Simulation summary

## Si(OH)3-Ge(SiH3)3 + HO2⁻ reaction in aqueous solution (Si–Ge bond oxidation, SiGe cluster model), 3 addl. explicit H2O, 1 M etchant, alt. path (not lowest found), stepwise oxidation
LC-ωPBE-D3(BJ)/SMD//B3LYP-D4 results
remark: this method missed its lab check; ωB97M-V's barriers for Ge and SiGe are far above those from measured etch rates
Gibbs energy barrier at 25 °C (largest rise from the reactants or any minimum reached first): 51.8 kJ/mol

## aqueous cleavage of the Si-C bond of SiF3-C≡CH (a cluster model of a low-k film, as made or after a plasma) by water, model with 3 extra explicit waters, reacting associatively in pure water
LC-ωPBE-D3(BJ)/SMD//B3LYP-D4 results
remark: this method missed its lab check
Gibbs energy barrier at 25 °C (largest rise from the reactants or any minimum reached first): 84.1 kJ/mol
log10 of the Eyring rate per bond in s⁻¹ (25 °C, in pure water): -1.9

## Ge-Ge scission by HF2⁻(aq) (Ge model cluster: Ge(GeH3)(OH)2-GeH3), microsolvated by 4 extra waters, 1 mol/L etchant, direct reaction without forming an adduct, not the most favorable path found
r2SCAN-D4/SMD//B3LYP-D4 results
remark: this method missed its lab check; ωB97M-V's barriers for Ge and SiGe are far above those from measured etch rates
Gibbs energy barrier at 25 °C (largest rise from the reactants or any minimum reached first): 107.2 kJ/mol

## cleavage of the Al–P bond by HBr in water for the AlCl2(H2O)-PH2 cluster model of AlP, explicit solvation by 3 extra waters, 1 molar etchant in preassociated form, bond from metal to entering group formed first
PBE0-D3(BJ)/SMD//B3LYP-D4 results
remark: this method missed its lab check; the metal has fewer neighbors than in many solids, so may react far more easily than its film; the metal may hold too few waters; ωB97M-V's barriers on metals are below measured ones
Gibbs energy barrier at 25 °C (largest rise from the reactants or any minimum reached first): 43.2 kJ/mol
log10 of the Eyring rate per bond in s⁻¹ (25 °C, 1 mol/L of preassociated etchant): 5.2

## acid hydrolysis of the In–O bond in the In2O3 cluster model In(OH)2(H2O)-OIn(OH)2(H2O) by aqueous H3O⁺, 3 additional explicit water molecules, 1 M etchant, hydrolysis
r2SCAN-D4/SMD//B3LYP-D4 results
remark: this method missed its lab check; the metal has fewer neighbors than in many solids, so may react far more easily than its film; the metal may hold too few waters; ωB97M-V's barriers on metals are below measured ones; forms with a further bridge, which can be much lower, were left out
Gibbs energy barrier at 25 °C (largest rise from the reactants or any minimum reached first): 43.2 kJ/mol
log10 of the Eyring rate per bond in s⁻¹ (25 °C, 1 mol/L of etchant): 5.2

## the aqueous cleavage of the In-O bond of In(OH)F(H2O)-OIn(OH)2(H2O) (a cluster model of In2O3) by H2O2 (keeping its O-O bond), 3 further explicit waters, etchant at 1 mol/L, a path on which the metal first binds the new group
LC-ωPBE-D3(BJ)/SMD//B3LYP-D4 results
remark: this method missed its lab check; the metal has fewer neighbors than in many solids, so may react far more easily than its film; the metal may hold too few waters; ωB97M-V's barriers on metals are below measured ones; forms with a further bridge, which can be much lower, were left out
Gibbs energy barrier at 25 °C (largest rise from the reactants or any minimum reached first, even off the path): 43.0 kJ/mol
log10 of the Eyring rate per bond in s⁻¹ (25 °C, 1 mol/L of etchant): 5.3

## Ge-H bond cleavage of cluster Ge(SiH3)3-H (SiGe model) by HF(aq) with H3O⁺(aq), extra explicit H2O: 3, etchant: 1 mol/L, preassociated, pathway: direct, no adduct
ωB97M-V/SMD//B3LYP-D4 results
remark: this method missed its lab check; ωB97M-V's barriers for Ge and SiGe are far above those from measured etch rates
Gibbs energy barrier at 25 °C (largest rise from the reactants or any minimum reached first): 141.3 kJ/mol
log10 of the Eyring rate per bond in s⁻¹ (25 °C, 1 mol/L of preassociated etchant): -12.0

## aqueous acid attack by H3O⁺ on cluster-modeled low-k organosilicate (Si(CH3)(OH)2-CH3) with hydrolytic Si-C bond rupture, with 3 extra water molecules treated explicitly, 1 mol L⁻¹ etchant, via a dissociative pathway
LC-ωPBE-D3(BJ)/SMD//B3LYP-D4 results
remark: this method missed its lab check; probably too high, as the hydronium must stay beside the bond
Gibbs energy barrier at 25 °C (largest rise from the reactants or any minimum reached first): 165.0 kJ/mol
log10 of the Eyring rate per bond in s⁻¹ (25 °C, 1 mol/L of etchant): -16.1

## SiF3-SnH3 + HO2⁻ reaction in aqueous solution (Si–Sn bond oxidation, SiGeSn cluster model), 3 further explicit waters, etchant at 1 mol/L, a third alternative to the lowest path found, multistep oxidation
ωB97M-V/C-PCM//B3LYP-D4 results
remark: this method missed its lab check; rough, as a constrained structure stands in for a saddle
Gibbs energy barrier at 25 °C (largest rise from the reactants or any minimum reached first): 39.4 kJ/mol

## reaction of HF2⁻(aq) with the low-k SiOCH model cluster Si(CH3)(OH)2-OSiH3 that cleaves the Si–O bond, 4 additional explicit H₂O, etchant at 1 mol L⁻¹, associative reaction path
ωB97M-V/SMD//B3LYP-D4 results
remark: this method missed its lab check
Gibbs energy barrier at 25 °C (largest rise from the reactants or any minimum reached first): 57.3 kJ/mol
log10 of the Eyring rate per bond in s⁻¹ (25 °C, 1 mol/L of etchant): 2.7
log10 of the second-order Eyring rate constant per bond in L mol⁻¹ s⁻¹ (25 °C, dilute limit): 2.7

## hydrolytic cleavage of the zinc–tellurium bond of the ZnTe model compound Zn(OH)(H2O)2-TeH by H2O in an aqueous medium, hydrolysis pathway, in pure water, 3 extra water molecules treated explicitly
PBE0-D3(BJ)/SMD//B3LYP-D4 results
remark: this method missed its lab check; the vibrations don't confirm a saddle; the metal has fewer neighbors than in many solids, so may react far more easily than its film; the metal may hold too few waters; ωB97M-V's barriers on metals are below measured ones
Gibbs energy barrier at 25 °C (largest rise from the reactants or any minimum reached first): 51.1 kJ/mol
log10 of the Eyring rate per bond in s⁻¹ (25 °C, in pure water): 3.8

## aqueous oxidation of the Si-H bond of an edge Si(OH)-H group on an H-capped ten-atom silicon cage modelling the Si(100) face, by H2O2 with HF, 3 explicit H2O added, c(etchant) = 1 mol/L, etchant parts already associated, alternative path other than the lowest, one-step oxidation
ωB97M-V/SMD//B3LYP-D4 results
remark: this method missed its lab check; probably too high, as this functional overestimates saddles with a long O-O bond
Gibbs energy barrier at 25 °C (largest rise from the reactants or any minimum reached first): 139.3 kJ/mol

## aqueous oxidation of the Ge-Ge bond of GeH3-GeH3 (a cluster model of germanium) by peracetic acid with HF, 3 more explicit waters, c(etchant) = 1 mol/L, etchant preassembled, oxidation in one step
ωB97M-V/SMD//B3LYP-D4 results
remark: this method missed its lab check; B3LYP-D4 and ωB97M-V disagree, so the saddle may be misplaced; probably too high, as this functional overestimates saddles with a long O-O bond; ωB97M-V's barriers for Ge and SiGe are far above those from measured etch rates
Gibbs energy barrier at 25 °C (largest rise from the reactants or any minimum reached first): 160.0 kJ/mol
log10 of the Eyring rate per bond in s⁻¹ (25 °C, 1 mol/L of preassociated etchant): -15.2

## breaking of the Si-O bond by H2O attack on Si(CH3)(OH)2-OH (a molecular model of low-k organosilicate) in aqueous media, model with 3 extra explicit waters, reacting associatively in pure water
ωB97M-V/C-PCM//B3LYP-D4 results
remark: this method missed its lab check
Gibbs energy barrier at 25 °C (largest rise from the reactants or any minimum reached first): 120.3 kJ/mol
log10 of the Eyring rate per bond in s⁻¹ (25 °C, in pure water): -8.3

## reaction in water in which H2O2, acting with HF, oxidizes the Ge–Si bond of Ge(OH)3-SiH3 (a molecular model of SiGe), 3 additional explicit water molecules, 1 M preassociated etchant, stepwise oxidation
r2SCAN-D4/SMD//B3LYP-D4 results
remark: this method missed its lab check; ωB97M-V's barriers for Ge and SiGe are far above those from measured etch rates
Gibbs energy barrier at 25 °C (largest rise from the reactants or any minimum reached first): 35.6 kJ/mol
log10 of the Eyring rate per bond in s⁻¹ (25 °C, 1 mol/L of preassociated etchant): 6.6

## cleavage of the Si–O bond by H3PO4 in water for the Si(OSiH3)(OH)2-OSiH3 cluster model of SiO2, 4 additional explicit H₂O, etchant at 1 mol L⁻¹, associative reaction path
LC-ωPBE-D3(BJ)/SMD//B3LYP-D4 results
remark: this method missed its lab check
Gibbs energy barrier at 25 °C (largest rise from the reactants or any minimum reached first): 66.4 kJ/mol
log10 of the Eyring rate per bond in s⁻¹ (25 °C, 1 mol/L of etchant): 1.2